DFT results

alpha-quartz germania, nitrogen-phosphorus pair (N(O)–P(Ge)), charge 0, C1 symmetry, local vibrational mode: the highest of 7, shared by the defect's P and N
functional: DFT-r2SCAN
mode kinetic energy fraction on the defect N: 0.76
mode kinetic energy fraction on the defect P: 0.21
inclination to the c axis of the motion of the nitrogen atom in the defect: 47 deg

a-SiO2 with free OH (reconstructed) + 2.8 HCl nm⁻², recoil ejection of HCl from the surface, HCl with no covalent bonds to the surface and its Cl 1.35 Å below the highest atom, kicked as a whole along the outward normal with 0.7143 eV, 1.45 nm² cell, 0 K, single trajectory
functional: r²SCAN molecular dynamics
remark: a learned potential made the glass
Δz of HCl at 230.8 fs: 3.51 angstrom
Δz of HCl at 278.8 fs: 4 angstrom
Δz of HCl at 334.3 fs: 4.5 angstrom

the aqueous cleavage of the Ge-H bond of GeH(SiH3)2-H (a cluster model of SiGe) by NH2O⁻, 3 further explicit waters, etchant at 1 mol/L, direct path with no adduct
functional: ωB97M-V/C-PCM//B3LYP-D4
remark: this method missed its lab check; ωB97M-V's barriers for Ge and SiGe are far above those from measured etch rates
Gibbs free energy of activation ΔG‡ at 25 °C for the greatest climb from the reactants or any previously reached minimum: 118.7 kJ/mol
log10(k_Eyring/s⁻¹) per bond at 25 °C with 1 mol/L etchant: -8.0

Sn/Rh(110) (single adatom)
functional: transition-state theory on RPBE with PBEsol's prefactor
remark: the same calculation in r2SCAN+rVV10 missed its lab check on barriers
adatom hop rate per path along the easy diffusion direction at 25 °C: 920000 s⁻¹
adatom hop rate per path along the easy diffusion direction at 100 °C: 1.7e+07 s⁻¹
adatom hop rate per path along the easy diffusion direction at 250 °C: 4.5e+08 s⁻¹
adatom hop rate per path along the easy diffusion direction at 400 °C: 2.8e+09 s⁻¹

otherwise hydrogen-covered GaN(0001) surface, reaction Zn(C2H5)2(g) + NH2* → NH(ZnC2H5)* + C2H6(g) (exchange with a surface group; the two bonds swap partners) at a surface Ga atom, H-covered to 0.75 monolayer, next to an H-covered Ga, 1.05 nm² periodic surface cell
functional: ωB97M-V//r²SCAN+rVV10
remark: not checked against measurements; a barrierless path may exist; a higher saddle may lie on the way; the saddle covers only a later part of the step; the surface rearranged as it relaxed
activation barrier relative to the start of the reaction pathway: 1.80 eV
transition-state energy relative to the separated reactants: -0.67 eV
Ea,overall incl. desorption (largest energy increase from any state to a later one): 1.80 eV

germanium-doped cubic BN (space group F-43m), 6.25% N-site substitution, 5.3×10²¹ cm⁻³, periodic doping, neutral charge state, lattice vectors held at pristine r2SCAN values, -43m symmetry at the dopant, SOC off
functional: DFT-r2SCAN
remark: not checked against measurements; another form is close in energy, and other methods may prefer it; its carriers are neither clearly free nor bound
spin-down (minority) shift on doping of the lowest branch of the split conduction band edge: -0.080 eV
spectral weight (SW) of the lowest-energy minority-spin level arising from CBM splitting: 29 %
ΔE on doping, 2nd-lowest split CBM level (minority spin): 0.222 eV
minority-spin spectral weight of the second-lowest level of the split conduction band edge: 64 %

single O2 molecule in an interstitial position in amorphous 1:1 Ga-Zn oxide, adjacent to a void, where the 0 charge state is a spin-triplet O2 molecule with one O coordinated to Zn at 2.33 Å and the other to no cation
functional: DFT-r2SCAN
remark: a learned potential made the glass; not checked against measurements, and a related check on crystals missed; one site in one model; includes a lasting rearrangement of the glass
transition level ε(0/2−) measured down from the CBM: 0.79 eV
transition level ε(1−/2−) measured down from the CBM: 0.60 eV

(100) face of bare copper, ordered monolayer of the thiol C6HF5S (R-SH → RS* + ½ H2, R = pentafluorophenyl), 3.16 × 10¹⁴ molecules/cm², 2 per cell
functional: optB88-vdW on rev-vdW-DF2 geometries
remark: not checked against measurements; noisy by about 0.05 eV
substrate work function before coating: 4.82 eV

m-ZrO2 (-111) slab in vacuum (P21/c, 6 cation layers), p(2×1), clean surfaces, 2 substitutional Al at Zr sites with 1 O vacancy per 89 Å² cell, dopants in the surface cation layer
functional: PBEsol on r²SCAN+rVV10 geometries
remark: the same calculation in r2SCAN+rVV10 missed its lab check
ΔE_seg vs. mid-slab site (< 0 if segregation is favored): -0.848 eV per Al

Ti (titanium) in #194, freestanding 2.9 nm (10-11) film, 26-atomic-layer slab, Ti termination on both sides, each cut 0.37 Å above the adjacent layer, 300 K, current ∥ [11-2-3]
functional: RPBE on rescaled r²SCAN geometries
remark: not checked against measurements; functionals differ widely on its moments
conductance per unit width in the ballistic limit: 16.1 G₀/nm
ballistic electrical conductance divided by cross-section area: 0.426 ×10¹⁵ S/m²
conductance per unit cross section relative to bulk in the ballistic limit: 0.636
conductivity relative to bulk at the same constant relaxation time: 0.431
relative contribution of the majority spin channel to the total ballistic conductance: 48 %

interstitial H near the GeO2/Ge(001) interface, Δz = 2.5 Å into Ge from interface 2, 1 O bonded in the +1 state, 1 Ge in the -1 state
functional: TASK
remark: one site in one model; one charge is only metastable; includes a wider rearrangement of the stack; not converged with the cell's size; its depth differs with its charge; the same calculation in HSE06 missed its lab check
energy of the +1/0 charge transition level above the valence-band maximum of germanium: -0.16 eV
energy of the +1/-1 charge transition level above the valence-band maximum of germanium: -0.09 eV

Ge4Se3S in #2, tin-for-germanium substitution, ordered alloy, site 2i, 1 × S + 2 × Se at ⟨d⟩ = 2.53 Å, defect-favouring growth conditions, Δμ(Sn) = -0.47 eV and Δμ(Ge) = 0 eV vs. the elements
functional: r²SCAN+rVV10 with HSE06 band edges
remark: not checked against measurements
defect formation energy at the valence band maximum (q = 0): -0.03 eV
defect formation energy at mid-gap: -0.03 eV

Si(110) covered with hydrogen except at the reacting site, band of the Ge-Cl stretch of Cl bonded to Ge (one mode per cell) at the reacting site before the step Cl* + H* → HCl(g) (at two top atoms that face each other across a trough (Ge-Cl and Ge-H)), cell area 1.3 nm²
functional: DFT-PBEsol
harmonic wavenumber: 360 cm^-1

amorphous Ga-Zn oxide (Ga:Zn = 5:1), Ga atom (bonded to 4 O; 3.45 Å from the defect) at an O vacancy holding two H (charge +2; as one H on metal and a hydroxyl; the missing O was bonded to 3 Ga; nearest metals Ga at 1.8 Å, Ga at 1.8 Å, Ga at 2.5 Å, Ga at 3.3 Å and Ga at 3.4 Å)
functional: DFT-r2SCAN
remark: such values missed their lab check; a learned potential made the glass
gallium-71 quadrupolar coupling C_Q: -12.2 MHz
quadrupolar asymmetry: 0.54

amorphous In-Ga-Zn-O (In:Ga:Zn = 2:1:3), Zn atom (neighbours O at 1.95, 2.01 and 2.02 Å; H at 1.68 Å; nearest metal Zn at 2.67 Å; 1.68 Å from the defect) at interstitial H (charge -1; as H on metal; nearest metals Zn at 1.7 Å, Zn at 1.9 Å, Zn at 2.5 Å, Zn at 2.8 Å and Zn at 3.1 Å)
functional: DFT-r2SCAN
remark: not checked against measurements; a learned potential made the glass; usually not the lowest form at this charge; includes a lasting rearrangement of the glass; without the cell's charged background, about 0.2 eV higher per unit of positive charge; with the core hole its sign may differ
Zn 1s XPS binding energy shift (initial-state approximation) referenced to the mean of all Zn sites in the defect-free film: 0.47 eV
initial-state zinc 1s core-electron binding energy minus that of the same atom without the defect: 0.30 eV

Cl-substituted m-WO3(001), initially bare, with 5.5 O per nm² removed and 2 Cl added for each, 1.08 nm² surface cell
functional: r²SCAN+rVV10
remark: a rebuilt layer, which a real surface needn't reach
⟨q_Bader⟩ before modification, lifted surface W bonded to 5 added Cl: 3.12 e
mean Bader charge after the modification, lifted surface W bonded to 5 Cl of the added atoms: 2.62 e
mean bond length before surface treatment for the retained back bonds to oxygen of a lifted surface tungsten atom binding 5 added Cl: 1.873 angstrom
average length of the remaining back bonds to O on the modified surface, for lifted surface W binding 5 added Cl: 1.751 angstrom

surface reaction CO(ads) → C(ads) + O(ads) on Ir(111) with CO preadsorbed at a coverage of 3.9 nm⁻², surface cell area 1.03 nm²
functional: harmonic transition-state theory on rev-vdW-DF2
remark: this method missed its lab check on clean surfaces' barriers
log10 of the forward rate coefficient in s⁻¹ at 200 °C: -20.7
log10 of the forward rate coefficient in s⁻¹ at 300 °C: -15.0
log10 of the forward rate coefficient in s⁻¹ at 400 °C: -11.0
log10 of the reverse rate constant in s⁻¹ at 300 °C, per site at unit coverages: -3.9
log10 of the reactive sticking probability at 300 °C, assuming no blocking by the layer: -14.7

amorphous InGaZnO4 bearing 6.9 OH groups per square nanometer, Zn atom (bonded to 2 C, and to O of the surface) of intact adsorbed ZnEt2, coverage = 0.43/nm2
functional: r²SCAN ΔSCF on r²SCAN+rVV10 geometries
remark: not checked against measurements; one small patch, and a learned potential made the glass; the surface is metastable, as it has a lower form
Zn 2p3/2 core-level shift vs. Zn bonded to 2 C in gas-phase diethylzinc: -1.98 eV
initial-state part of the Zn 2p3/2 shift (relative to Zn bonded to 2 C in gaseous ZnEt2): -0.88 eV
final-state (screening) part of the Zn 2p3/2 shift (relative to Zn bonded to 2 C in gaseous ZnEt2): -1.10 eV

TiN(100) (clean surface), O atom (in C9H21O3Ti; bonded to C and Ti, and to Ti of the surface; one of 3 alike) of the adsorbed product of the step Ti(OiPr)4 → Ti(OiPr)3* + OiPr*, coverage = 0.86/nm2
functional: r²SCAN ΔSCF on r²SCAN+rVV10 geometries
remark: not checked against measurements; not fully relaxed in its magnetic state; the product may have lower forms
initial-state part of the O 1s shift (relative to O bonded to C and Ti in gaseous Ti(OiPr)4, after adding the adsorbate-free surface's work function): 0.58 eV

amorphous In-Ga-Zn-O (In:Ga:Zn = 1:3:6), H atom (neighbours Zn at 1.67 Å (which has 3 O), Ga at 1.92 Å (4 O), Zn at 2.11 Å (4 O); nearest O at 2.25 and 2.41 Å) at interstitial H (charge -1; as H on metal; nearest metals Zn at 1.7 Å, Ga at 1.9 Å, Zn at 2.1 Å, Ga at 2.4 Å and Zn at 2.9 Å)
functional: LAK on r²SCAN geometries
remark: such values missed their lab check, which had only other elements; a learned potential made the glass; usually not the lowest form at this charge
²H QCC (C_Q): 0.060 MHz
quadrupolar asymmetry: 0.27

Si2N2O in Cmc21, C on N's site next to N on O's site, charge +2, C1 symmetry, atom: the defect's C, with 1 N and 2 Si as neighbours
functional: DFT-r2SCAN
Einstein wavenumber ν̃_E in the stiffest direction with the remaining atoms held fixed: 1129 cm^-1
second-highest vibrational wavenumber from the single-atom partial Hessian (all other atoms frozen): 718 cm^-1
lowest vibrational wavenumber from the single-atom partial Hessian (all other atoms frozen): 504 cm^-1

gaseous MgCl(NEtMe)⁻, doublet, anion of: chloro(ethylmethylamido)magnesium
functional: ωB97X-D3(BJ)
net Hirshfeld charge on the Mg atom: 0.06 e
net Hirshfeld charge on the Cl atom: -0.50 e
Hirshfeld charge on the NEtMe ligand: -0.56 e
Hirshfeld spin population ρ_spin(Mg): 0.86
Hirshfeld spin population ρ_spin(Cl): 0.05
ethylmethylamido Hirshfeld spin population: 0.09

Ti2AlC in P63/mmc, Y on Al's site
functional: DFT-r2SCAN
remark: not checked against measurements
dissolution energy of Y with elemental bulk Y and Al as reference states: 1.64 eV

an extra W atom in hydrogenated amorphous silicon carbonitride (SiCN:H) with 39% H, charge 0, mean over cells' lowest sites
functional: DFT-r2SCAN
remark: the glass is a bond-switching model
Bader charge on the W atom: 1.48 e
total spin moment of the cell: 0.0 μ_B